First-principles data

Formula  Symmetry  Case  Method  Remark  Result
WSi2  I4/mmm, No. 139  solute Sn atoms, chemical potentials bounded by the elemental phases or spontaneous vacancy formation, competing compounds not considered  RPBE on r²SCAN geometries  not checked against measurements; may not be converged with the cell's size; a lower, disordered structure isn't counted; this route is in doubt  activation energy for interstitial diffusion at equilibrium under W-rich conditions, referenced to the most stable site 8.78 eV; activation energy for interstitial diffusion at equilibrium under Si-rich conditions, referenced to the most stable site 8.33 eV
In-Zn-O in the amorphous phase (In:Zn at. ratio 1:2)  -  interstitial H (charge 0; as H on metal; nearest metals Zn at 1.7 Å, In at 2.2 Å, Zn at 2.3 Å, Zn at 2.7 Å and In at 3.2 Å)  HSE06 on r²SCAN geometries  not checked against measurements; a learned potential made the glass; the structure isn't a minimum in HSE06; this form is never the stable one in HSE06  rms EPR linewidth ΔB_rms (whole pattern, In, Ga and H hyperfine structure) 25.9 mT; rms EPR linewidth ΔB_rms (whole pattern, In, Ga and H hyperfine structure, top-contributing nucleus left out) 17.3 mT; spin participation ratio (as a fraction of a cell of about 160 atoms) 0.045
interstitial H in amorphous In-Ga-Zn oxide (In:Ga:Zn = 1:4:1)  -  mean over sites  HSE06 (relaxed in HSE06)  a learned potential made the glass; not checked against measurements; the RPA puts such levels lower in energy  (+1/-1) CTL below the CBM (hydridic H only at charge -1) -0.54 eV
gas-phase dissociation LaHEt2⁺ (rearranged) → LaHEt⁺ + C2H5  -  -  ωB97M-V//ωB97X-D3(BJ)  not checked against measurements  ΔE_diss(0 K) 0.84 eV
In-Zn-O in the amorphous phase (In:Zn at. ratio 1:1)  -  O atom (neighbours In at 2.06 Å (which has 5 O), In at 2.14 Å (5 O), In at 2.19 Å (6 O); 3.16 Å from the defect) at an O vacancy (charge 0; the missing O was bonded to 3 In and 1 Zn; nearest metals In at 2.0 Å, In at 2.4 Å, Zn at 2.6 Å, In at 2.8 Å and Zn at 3.4 Å)  r²SCAN  not checked against measurements; a learned potential made the glass; with the core hole its sign may differ  initial-state O 1s binding energy relative to the average for oxygen in the defect-free film -0.36 eV; initial-state O 1s core-level binding energy shift relative to the same atom in the defect-free structure -0.76 eV
an isolated pair of neutral Cu and Nb atoms  -  lowest electronic state found, head-on collision, by centre-of-mass energy  scalar-relativistic ωB97M-V  not checked against measurements  minimum interatomic separation R_min in a collision at 1000 eV 0.604 Å; minimum interatomic separation R_min in a collision at 3000 eV 0.4256 Å
SiO2 on Si(001) under 1.5% biaxial tension  -  O atom (bonded to 1 H at 1.04 Å and 2 Si at 1.73 Å; bonded to the added H; 4.2 Å into the amorphous SiO2 from the interface) at interstitial H (charge +1; 4.7 Å into the amorphous SiO2 from the interface) in a stack  HSE06 ΔSCF  atoms' shifts narrowly missed their lab check; one small model of the interface  O 1s BE shift vs. the same atom without the defect 3.20 eV
gas-phase dissociative electron attachment e⁻ + Hdmap → (CH3)2NCH2C(CH3)OH + H⁻  -  parent molecule: 1-dimethylamino-2-propanol  B2GP-PLYP-D3(BJ)//ωB97X-D3(BJ)  not checked against measurements  thermodynamic energy threshold E_thr at 0 K 3.29 eV
wurtzite BeO  P63mc  Cr on Be's site, charge -1, 5 unpaired electrons, no free-carrier scattering, averaged over directions  r²SCAN + T-matrix and Boltzmann transport  this method missed its lab check on dopants that give free carriers; the defect's scattering is probably a little low; leaves out scattering by the defect's spin or reorientation  critical defect concentration for a 10% drop in κL at 300 K 5.1e+18 cm^-3; critical defect concentration for a 50% drop in κL at 300 K 6.6e+19 cm^-3
AlN  -  Y substituting for Al adjacent to an Al vacancy (YAl–VAl), μ_tot(q = +1) = 2 μB, μ_tot(q = 0) = 3 μB, q = +1 in a metastable atomic configuration  HISS  the same atoms are lower as another defect; may be a broken-symmetry spin state; the spin is unsure  mass-weighted structural difference ΔQ = (Σ mi ΔR_i²)^½ between charge states +1 and 0 2.40 amu^½ Å; largest shift in atomic position between the relaxed +1 and 0 charge states 0.19 Å
Hf0.5Zr0.5O2:Mg (3.12 cat%) in the monoclinic P21/c phase with compensating V_O on 1.56% of sites  -  on a (001) polar-phase template at +3% epitaxial strain, in its own energetically favored orientation, one Zr16Hf15MgO63 quasirandom configuration  PBEsol  not checked against measurements  shortest lattice parameter of the pseudocubic cell 5.092 Å; pseudocubic lattice parameter bpc, with apc ≤ bpc ≤ cpc 5.184 Å; longest edge of the pseudocubic cell 5.391 Å
In-Zn-O in the amorphous phase (In:Zn at. ratio 1:5)  -  O atom (bonded to 1 In and 3 Zn at 1.98 to 2.11 Å), melt-quench model no. 2, without defects  r²SCAN  such values missed their lab check; a learned potential made the glass  NQCC C_Q for ¹⁷O -2.51 MHz; ηQ 0.57
the reaction CH2NH2* → CHNH2* + H* on Al/Ni-terminated NiAl(110)  -  -  optB88-vdW//rev-vdW-DF2  the same calculation in rev-vdW-DF2 missed its lab check  intrinsic activation energy of the surface step, from the adsorbed reactant 0.72 eV
CpH(ads) → Cp(ads) + H(ads) on Ir(111)  -  -  harmonic transition-state theory on rev-vdW-DF2  this method missed its lab check on barriers  log10 of the forward rate constant in s⁻¹ at 200 °C 8.2; log10 of the forward rate constant in s⁻¹ at 300 °C 9.1; log10 of the forward rate constant in s⁻¹ at 400 °C 9.8; lg(k_rev/s⁻¹) at 300 °C, site-normalised, unit coverages 4.7; log10 of the probability of reaction per surface impingement from the gas at 300 °C 0.0
Si(100)-(2×1), with one Cl on each dimer atom  -  C atom (bonded to 2 H, N and C) of intact adsorbed BuNH2, coverage 0.85 per nm²  r²SCAN+rVV10  -  d(C–H) 1.09 Å; d(C–N) 1.50 Å; bonded C–C distance 1.52 Å; height h above the top non-H atom of the adsorbate-free slab 1.0 Å
bare Mo(110)  -  reaction ZnEt2 → C4H9Zn* + H* (by C-H scission; ZnEt2 = diethylzinc) at a full inhibitor layer of aniline (bound by aniline → C6H6N* + ½ H2; 2.6 per nm²), 1.54 nm² cell, gas at 10 Pa  transition-state theory on r²SCAN+rVV10  not checked against measurements; the inhibitors move aside, over an unknown barrier; with estimated vibrations  log10 of the prefactor of the reaction from the adsorbed state in s⁻¹ at 250 °C 13.2; lg(k/s⁻¹) for the reaction starting from the adsorbed state, 250 °C -3.2